Calculated properties

## NbB2 [P6/mmm], Si on Nb's site
r2SCAN results
q_Bader(Si): 1.00 e
Si magnetic moment: 0 μB
relaxation volume: 0.5 Å^3
minimum Si-B distance: 2.22 Å
minimum Si-Nb distance: 2.80 Å

## IGZO [P2/m, monoclinic], Sn_In-Zn_Ga complex, ordered-cation cell, In site, coordination number 6 (O), d_avg = 2.19 Å, M = 1 μB (q = +1), M = 0 μB (q = 0)
r2SCAN results
remark: one charge would lose its carrier to a band; from an extrapolated curve; such values missed their lab check
Franck–Condon shift d_FC in charge state +1, from the geometry of charge state 0: 0.34 eV
HR factor, q = +1, starting at the q = 0 geometry: 6.6

## amorphous Ga-Zn oxide (Ga:Zn = 1:1), Ga atom (neighbours O at 1.81, 1.89 and 1.89 Å; H at 1.83 Å; nearest metal Ga at 2.54 Å; 1.55 Å from the defect) at an O vacancy holding one H (charge 0; as H on metal; the missing O was bonded to 3 Ga; nearest metals Ga at 1.6 Å, Ga at 2.0 Å, Ga at 2.1 Å, Zn at 3.2 Å and Zn at 3.3 Å)
LAK on r2SCAN geometries results
remark: not checked against measurements; a learned potential made the glass; it may ionize in a larger cell; the isotropic part lacks core polarization; this form is never the stable one in HSE06
⁶⁹Ga isotropic hyperfine coupling constant: 799 MHz
principal ⁶⁹Ga hyperfine coupling constant of smallest magnitude: 750 MHz
principal ⁶⁹Ga HFCC (middle in magnitude): 758 MHz
largest-magnitude principal value of the ⁶⁹Ga hyperfine tensor: 889 MHz

## clean GaAs(110) surface, reaction NH3(g) → NH2* + H* (dissociative adsorption; NH2 goes to the Ga atom and H to the As atom) at two bonded surface atoms (bare Ga and bare As), cell cross-section 1.35 nm² parallel to the surface
ωB97M-V//r2SCAN+rVV10 results
remark: r2SCAN+rVV10 missed its lab check on barriers
ΔE‡ (from the adsorbed state): 2.32 eV
transition-state energy relative to the separated reactants: 0.99 eV
E_a,rev: 1.20 eV

## MoBr₄ on Si-terminated Mo₃Si(110) with 7.4 preadsorbed CH₃ per nm², 1.35 nm² of surface per periodic cell
rev-vdW-DF2 results
remark: the layer has a lower arrangement that the search missed
longest Mo-Br bond length in the adsorbate: 2.40 Å

## CH₃C(C)NCCHN* → CH₃C(C)NC* + HCN* step on a mixed Al/Co-terminated CoAl(110) slab carrying 3.3 co-adsorbed AlCl per nm², 0.91 nm² of surface per periodic cell
harmonic transition-state theory on RPBE//rev-vdW-DF2 results
remark: the barrier may be too high, as the path starts above the reactants' lowest state
log10(k_f/s⁻¹) at 200 °C: 1.9
log10(k_f/s⁻¹) at 300 °C: 4.0
log10(k_f/s⁻¹) at 400 °C: 5.5
log10(k_rev/s⁻¹) at 300 °C, per site at unit coverages: -5.0

## 4H-silicon carbide, As_Si-F_C complex, 4H polytype, charge +1, spin 1/2, on the hexagonal site of Si and the quasi-cubic site of C, about C1 symmetry, nucleus: C with 4 Si at 1.87 to 1.89 Å, 4.62 Å from the atom with the most spin
r2SCAN on HSE06 geometries results
Voronoi atomic spin population ρ: 0.013 electrons

## amorphous multicomponent oxide with In, Ga and Zn cations in a mole ratio of 3:1:1, In atom (bonded to 5 O; 3.84 Å from the defect) at an O vacancy (charge +2; the missing O was bonded to 3 In; nearest metals In at 2.2 Å, In at 2.5 Å, In at 3.1 Å, Ga at 3.5 Å and In at 3.5 Å)
r2SCAN results
remark: not checked against measurements; a learned potential made the glass; without the cell's charged background, about 0.2 eV higher per unit of positive charge; with the core hole its sign may differ
In 1s XPS binding energy shift (initial-state approximation) referenced to the mean of all In sites in the defect-free film: 0.22 eV
initial-state In 1s core-level shift (CLS) from the same atom's binding energy in the pristine structure: 0.20 eV

## amorphous In-Ga-Zn oxide (In:Ga:Zn = 2:3:1), Zn atom (neighbours O at 1.92, 1.95, 2.15 and 2.44 Å; H at 1.65 Å; nearest metal In at 3.03 Å; 1.65 Å from the defect) at interstitial H (charge -1; as H on metal; nearest metals Zn at 1.6 Å, Ga at 1.7 Å, Ga at 3.2 Å, Ga at 3.5 Å and Zn at 3.6 Å)
r2SCAN results
remark: such values missed their lab check; a learned potential made the glass; usually not the lowest form at this charge; the sign means little, as η is near 1
QCC C_Q for Zn-67: 26.5 MHz
quadrupolar asymmetry parameter η_Q: 0.94

## α-quartz SiO₂(101̄0) with a vicinal silanol density of 7.6 nm⁻², band of the O-H stretch of OH bonded to Si (one mode per cell) at the reacting site after the step O-H* + HfCl4 → O-HfCl3* + HCl, cell covering 1.3 square nanometres
rev-vdW-DF2 results
remark: the product may have lower forms
average length of the stretching bonds: 0.974 Å

## amorphous In-Zn-O with In:Zn = 1:5, Zn atom (with a share of the trapped electrons; neighbours O at 1.97, 2.00 and 2.07 Å; nearest metal Zn at 2.51 Å; 1.81 Å from the defect) at an O vacancy (charge 0; the missing O was bonded to 4 Zn; nearest metals Zn at 1.6 Å, Zn at 1.8 Å, Zn at 1.8 Å, Zn at 2.2 Å and Zn at 2.7 Å)
HSE06 ΔSCF on r2SCAN geometries results
remark: not checked against measurements; a learned potential made the glass; it may ionize in a larger cell
zinc 2p core-level binding energy minus its mean value in the film without defects: -0.19 eV

## otherwise clean AlAs(110) surface, reaction In(CH3)2* → InCH3* + CH3* (decomposition of an adsorbed fragment; the group's CH3 moves to a surface Al atom that is three or more bonds from its site, and its In atom bonds to a surface As atom that is two bonds from its site) at two bonded surface atoms (Al-CH3 and As-In(CH3)2), cell cross-section 1.36 nm² parallel to the surface
transition-state theory on HSE06-D3(BJ)//r2SCAN+rVV10 results
remark: r2SCAN+rVV10 missed its lab check on barriers
log10 of the rate coefficient for crossing the barrier, in s⁻¹, at 400 °C: 10.4
log10 of the rate coefficient for crossing the barrier, in s⁻¹, at 550 °C: 10.7
log10 of the rate coefficient for crossing the barrier, in s⁻¹, at 700 °C: 11.0

## amorphous In-Zn-O with In:Zn = 5:1, O atom (bonded to 4 In and 1 Zn at 2.05 to 2.37 Å), defect-free quenched configuration #4
HSE06 on r2SCAN geometries results
remark: such values missed their lab check; a learned potential made the glass; the sign means little, as η is near 1
NQCC C_Q for ¹⁷O: -1.81 MHz

## gas-phase dissociative ionization e⁻ + TaCl(NMe2) → TaCl + NMe2⁺ (rearranged) + 2 e⁻
CCSD(T)//ωB97X-D3(BJ) results
remark: not checked against measurements; a ground state's spin is unsure
thermochemical threshold at 0 K: 10.03 eV

## polar o-phase (Pca21) HfO₂ (001) film with 2 layers of metal ions and vacuum on both sides, P along c, adsorption of 1 OH⁻ on the P+ surface and 1 H⁺ on the P− surface per 26 Å²
r2SCAN+rVV10 results
remark: not checked against measurements; it may have no barrier to the lower form; only metastable
γ_surf (mean of both faces, relative to the crystal and free H2O at 0 K): 1.43 J m-2
E_rel w.r.t. monoclinic P21/c bulk and H₂O(g) at 0 K: 1215.0 meV per cation
ΔE above the lowest-energy configuration found for the same film: 16 meV per cation

## H-decorated V_O near the interface between Al₂O₃ and GaN(0001), 1.1 Å deep in a-Al₂O₃ on Ga-face GaN (0001), interface 1
HSE06 results
remark: one site in one model; includes a wider rearrangement of the stack; not checked against measurements
E_b(H) at constant q = +1 (vs. free H atom, E_b > 0 means bound): 3.55 eV
binding energy relative to an isolated H atom with the Fermi level at the conduction band minimum of GaN (positive = bound): 2.69 eV

## cleavage of the Ge–Ge bond in the Ge cluster model GeH₂(GeH₃)-GeH₃ by aqueous HF₂⁻, 1 M etchant, +4 explicit H2O, direct reaction, no adduct formed
r2SCAN-D4/SMD//B3LYP-D4 results
remark: this method missed its lab check; a structure keeps a stray imaginary mode
free energy of the product complex with respect to the isolated reactants at 25 °C: 37.8 kJ/mol

## F⁻-induced Si–O bond scission in the SiO₂ model cluster Si(OSiH₃)F₂-OSiH₃ in water, 6 additional explicit water molecules, 1 M etchant, associative mechanism
ωB97M-V/C-PCM//B3LYP-D4 results
remark: this method missed its lab check
TS4 Gibbs energy ΔG referenced to the separate reactants at 25 °C (transfer of hydrogen): 24.8 kJ/mol
ΔG of adduct intermediate IM4 with respect to the separate reactants at 25 °C: 19.7 kJ/mol
Gibbs free energy of the fifth transition state (Si–O bond cleavage) relative to the separated reactants at 25 °C: 21.2 kJ/mol
free energy of the product complex with respect to the isolated reactants at 25 °C: -4.0 kJ/mol

## interstitial H in amorphous In-Sn-Zn oxide (In:Sn:Zn = 4:1:1), 150-atom sample no. 5, Fermi level at the conduction band minimum, against ½H2
HSE06 results
remark: a learned potential made the glass; not checked against measurements; includes a lasting rearrangement of the glass
formation energy of a hydroxyl with two nearby trapped electrons at the most stable site in charge state -1: 0.19 eV

## the reaction Rh(acac)(cod)* → Rh(cod)* + acac* on Rh(111) precovered with 11.4 Al per nm², 1.57 nm² cell, acac: acetylacetonate, cod: 1,5-cyclooctadiene
rev-vdW-DF2 results
remark: the layer has a lower arrangement that the search missed; the search may have missed a lower arrangement of the layer
rhodium-oxygen distance in the activated complex (bond being broken): 3.22 Å
abs(ν_imag) at the TS, rigid slab: 59 cm^-1
q_ads(TS), net Bader charge: -3.81 e
ZPE(TS) − ZPE(reactant state): -0.02 eV

## germanium-I, Bi_Ge-C_Ge complex, ground-state configuration in each charge state
DD-r2SCAN results
Ω_rel for q = +1 with E_F at the valence-band maximum: -8.1 Å^3
defect relaxation volume in charge state +1 at E_F = E_CBM: -0.4 Å^3
change in formation energy per unit tensile biaxial strain in the (001) plane for charge state +1 with the Fermi level at the valence band maximum: 49 meV/%
rate of change of the formation energy with uniaxial-stress tensile strain along [110], q = +1, Fermi energy at the valence band edge, lowest value over orientations: 16 meV/%
max ∂E_form/∂ε for [110] uniaxial stress, tension positive, maximum taken over orientations, charge state q = +1, ε_F = VBM: 32 meV/%

## Al-doped tetragonal (P42/nmc) HfO₂ with Al on 12.5% of cation sites and compensating vacancies on 3.12% of O sites, Hf₂₈Al₄O₆₂ SQS supercell, one configuration, matched to the polar phase's (001) plane at +2% biaxial strain, own lowest-energy orientation
LDA results
remark: the same calculation in r2SCAN+rVV10 missed its lab check; a more distorted form of the stress-free polar phase is lower; the tetragonal cell is distorted, and is tetragonal only on average
film energy relative to the polar orthorhombic phase (Pca2_1) film: -56.5 meV per formula unit

## V_S–2F complex near the a-HfO₂/monolayer MoS₂ interface, defect depth 1.5 Å from interface 1, host monolayer MoS₂
HISS results
remark: one site in one model; not checked against measurements
E_bind(2 F) referenced to free atoms, positive for binding, q = 0 for both initial and final states: 8.31 eV
E_bind(2 F) referenced to free atoms, positive for binding, q = -2 for both initial and final states: 7.85 eV
binding energy (positive if bound) relative to 2 free F atoms (Fermi level at mid-gap of monolayer MoS2): 8.31 eV
binding energy (positive if bound) relative to 2 free F atoms (Fermi level at the CBM of monolayer MoS2): 7.94 eV

## amorphous Ga-Zn-O with Ga:Zn = 2:1, Ga atom (bonded to 4 O at 1.84 to 1.89 Å) (the higher in coupling of 2 such), defect-free quenched configuration #5
HSE06 on r2SCAN geometries results
remark: such values missed their lab check; a learned potential made the glass
⁷¹Ga quadrupolar coupling constant C_Q: -13.0 MHz